Simulation summary

With DFT-LDA, we obtain for C1 O2 (Fm$\bar{3}$m, no. 225) an energy of formation of 2.0 eV/atom. With PET-OMat-S (machine-learned potential), we obtain for Pd1 Ta2 (I4/mcm, no. 140) an energy of formation of -0.1 eV/atom. Calculations on Zn3Cd3S5Se (P1) with HSE06 hybrid DFT (remark: doubtful: it includes the strain energy of another functional's geometry) yield an energy of formation of -0.8 eV/atom. With HSE06 hybrid DFT, we obtain for Ir2 U1 (Fd$\bar{3}$m, no. 227) (remark: doubtful: it includes the strain energy of another functional's geometry) an energy of formation of -0.8 eV/atom. Calculations on AlGa3TeSeS2 (P1) (P1 order with 0% unlike pairs) with rev-vdW-DF2 (remark: doubtful: it relaxed to a cell whose proportions differ from the given one's by over 8%) yield an energy of formation of -0.6 eV/atom. Calculations on Au1 F6 Zr1 (Fm$\bar{3}$m, no. 225) with r2SCAN meta-GGA yield an energy of formation of -2.7 eV/atom. With r2SCAN meta-GGA, we obtain for Hf1 Ni1 Pt2 (I4/mmm, no. 139) an energy of formation of -0.9 eV/atom. Calculations on Ta2CrMn (Fm-3m) with HSE06 hybrid DFT yield an energy of formation of 0.4 eV/atom. Calculations on B4 Mn2 Mo1 (Immm, no. 71) with PET-OMat-S (machine-learned potential) yield an energy of formation of -0.5 eV/atom. Calculations on Cd1 Cl6 Cs1 In1 (P312, no. 149) with GGA-PBEsol yield an energy of formation of -1.4 eV/atom. Calculations on ZrCd3 (Pm-3m) with MS0 yield an energy of formation of -0.2 eV/atom. Calculations on Mg2Hg2SSe3 (R3m) with HSE06 hybrid DFT (remark: doubtful: it includes the strain energy of another functional's geometry) yield an energy of formation of -0.9 eV/atom. Calculations on Ga2 Te3 (I4$_{1}$md, no. 109) with r2SCAN meta-GGA yield an energy of formation of -0.4 eV/atom. Experiment gives Ga2 Te3 (F-43m) a formation enthalpy of -0.4125 eV/atom (298 K, calorimetry). With PET-MAD-S 1.6+D3(BJ) (machine-learned potential), we obtain for F1 P1 S3 (Pc, no. 7) an energy of formation of -0.8 eV/atom. With r2SCAN meta-GGA, we obtain for Fe1 Mn1 Pd2 (I4/mmm, no. 139) (remark: not the ground state) an energy of formation of -0.3 eV/atom. With DFT-LDA, we obtain for Al1 N2 V3 (P6$_{3}$/mmc, no. 194) (remark: doubtful: it includes the strain energy of another functional's geometry) an energy of formation of -1.1 eV/atom. With HSE06 hybrid DFT, we obtain for Cu1 Ge1 N1 S1 (R3m, no. 160) (remark: doubtful: it includes the strain energy of another functional's geometry) an energy of formation of 0.7 eV/atom. Calculations on Gd3 O7 Sb1 (Cmcm, no. 63) with MACE-MPA-0 (machine-learned potential) yield an energy of formation of -3.1 eV/atom. Calculations on Hf4NiGaN2 (P-6m2) with rSCAN (remark: doubtful: it includes the strain energy of another functional's geometry) yield an energy of formation of -1.2 eV/atom. With GGA-PBEsol, we obtain for ordered Cs$_{0.5}$K$_{1.5}$S (P$\bar{4}$m2, no. 115) an energy of formation of -1.1 eV/atom. Calculations on Ag1 Se8 Y5 (I$\bar{4}$, no. 82) with GGA-PBEsol yield an energy of formation of -1.7 eV/atom. Calculations on Co2 Ir1 Pt2 (P4/n, no. 85) with MACE-MPA-0 (machine-learned potential) yield an energy of formation of 0.0 eV/atom. With rev-vdW-DF2, we obtain for C1 Pb1 Y2 (P6$_{3}$/mmc, no. 194) (remark: doubtful: it includes the strain energy of another functional's geometry) an energy of formation of -0.6 eV/atom. With GGA-PBEsol, we obtain for ZrNbMnFe (F-43m) an energy of formation of -0.2 eV/atom.